Simulation summary

At the DFT (r2SCAN) level, YbNbO4 [C2/c] shows a rigidity modulus of 65.0 GPa, an elastic modulus (E) of 171 GPa, a Poisson's ratio of 0.32, a mass density of 7.67 g/cc, a bulk modulus under hydrostatic loading of 155 GPa and an elastic anisotropy (universal index) of 0.87.
At the DFT (r2SCAN) level, HfTiNbZn [P4mm, no. 99] shows a rigidity modulus of 29.4 GPa, an elastic modulus (E) of 81.0 GPa, a Poisson's ratio of 0.38, a mass density of 8.95 g/cc, a bulk modulus under hydrostatic loading of 110 GPa and an elastic anisotropy (universal index) of 6.6.
At the r2SCAN+U level, K2NaCrF6 [Fm-3m] shows a rigidity modulus of 31.0 GPa, an elastic modulus (E) of 77.6 GPa, a Poisson's ratio of 0.25, a mass density of 3.17 g/cc, a bulk modulus under hydrostatic loading of 52.1 GPa and an elastic anisotropy (universal index) of 0.37.
According to DFT (r2SCAN), TiCuAuAl [F-43m, no. 216] has a rigidity modulus of 36.8 GPa, an elastic modulus (E) of 102 GPa, a Poisson's ratio of 0.39, a mass density of 9.26 g/cc, a bulk modulus under hydrostatic loading of 153 GPa and an elastic anisotropy (universal index) of 6.6.
At the DFT (r2SCAN) level, Fe<sub>2</sub>PtGa [F-43m, no. 216] shows a rigidity modulus of 57.9 GPa, an elastic modulus (E) of 157 GPa, a Poisson's ratio of 0.36, a mass density of 11.8 g/cc, a bulk modulus under hydrostatic loading of 184 GPa and an elastic anisotropy (universal index) of 4.1.
At the r2SCAN+rVV10 level, Nb<sub>2</sub>PS<sub>10</sub> [P2<sub>1</sub>2<sub>1</sub>2, no. 18] shows a rigidity modulus of 11.8 GPa, an elastic modulus (E) of 28.6 GPa, a Poisson's ratio of 0.21, a mass density of 2.76 g/cc, a bulk modulus under hydrostatic loading of 12.5 GPa and an elastic anisotropy (universal index) of 2.5.
According to DFT (r2SCAN), NbRh<sub>4</sub>Zn<sub>3</sub> [P4/mmm, no. 123] has a rigidity modulus of 82.0 GPa, an elastic modulus (E) of 218 GPa, a Poisson's ratio of 0.33, a mass density of 10.5 g/cc, a bulk modulus under hydrostatic loading of 210 GPa and an elastic anisotropy (universal index) of 0.56.
According to DFT (r2SCAN), LaGaOS<sub>2</sub> [Pbcm, no. 57] has a rigidity modulus of 39.7 GPa, an elastic modulus (E) of 103 GPa, a Poisson's ratio of 0.30, a mass density of 5.16 g/cc, a bulk modulus under hydrostatic loading of 84.6 GPa and an elastic anisotropy (universal index) of 0.75.
At the DFT (r2SCAN) level, LaMgGa<sub>3</sub> [Cmcm, no. 63] shows a rigidity modulus of 38.1 GPa, an elastic modulus (E) of 95.4 GPa, a Poisson's ratio of 0.25, a mass density of 5.49 g/cc, a bulk modulus under hydrostatic loading of 63.2 GPa and an elastic anisotropy (universal index) of 0.76.
At the DFT (r2SCAN) level, Na<sub>2</sub>Cd<sub>2</sub>TeO<sub>6</sub> [C2/m, no. 12] shows a rigidity modulus of 32.9 GPa, an elastic modulus (E) of 85.0 GPa, a Poisson's ratio of 0.29, a mass density of 5.46 g/cc, a bulk modulus under hydrostatic loading of 56.5 GPa and an elastic anisotropy (universal index) of 3.3.
At the DFT (r2SCAN) level, Mg2CoSi2 [C2/m] shows a rigidity modulus of 56.9 GPa, an elastic modulus (E) of 144 GPa, a Poisson's ratio of 0.26, a mass density of 3.50 g/cc, a bulk modulus under hydrostatic loading of 100 GPa and an elastic anisotropy (universal index) of 0.28.
At the r2SCAN+rVV10 level, La6ZnBi2 [P-62m] shows a rigidity modulus of 22.3 GPa, an elastic modulus (E) of 57.3 GPa, a Poisson's ratio of 0.29, a mass density of 7.24 g/cc, a bulk modulus under hydrostatic loading of 44.8 GPa and an elastic anisotropy (universal index) of 0.25.
According to r2SCAN+rVV10, La<sub>2</sub>S<sub>3</sub> [Pnma, no. 62] has a rigidity modulus of 37.6 GPa, an elastic modulus (E) of 96.6 GPa, a Poisson's ratio of 0.29, a mass density of 4.96 g/cc, a bulk modulus under hydrostatic loading of 74.4 GPa and an elastic anisotropy (universal index) of 0.25. Measurements on it find a density of 4.93 g/cm³ (type A).
According to DFT (r2SCAN), Cr<sub>3</sub>Mn [P4/mmm, no. 123] has a rigidity modulus of 96.1 GPa, an elastic modulus (E) of 189 GPa, a Poisson's ratio of -0.02, a mass density of 6.49 g/cc, a bulk modulus under hydrostatic loading of 60.5 GPa and an elastic anisotropy (universal index) of 0.08.
At the DFT (r2SCAN) level, Cu<sub>2</sub>AgZn<sub>3</sub> [P4/mmm, no. 123] shows a rigidity modulus of 34.8 GPa, an elastic modulus (E) of 95.6 GPa, a Poisson's ratio of 0.37, a mass density of 8.86 g/cc, a bulk modulus under hydrostatic loading of 124 GPa and an elastic anisotropy (universal index) of 9.9.
At the DFT (r2SCAN) level, Mn2Fe2IrPtAl2 [P-4m2] shows a rigidity modulus of 66.6 GPa, an elastic modulus (E) of 176 GPa, a Poisson's ratio of 0.32, a mass density of 10.2 g/cc, a bulk modulus under hydrostatic loading of 160 GPa and an elastic anisotropy (universal index) of 2.6.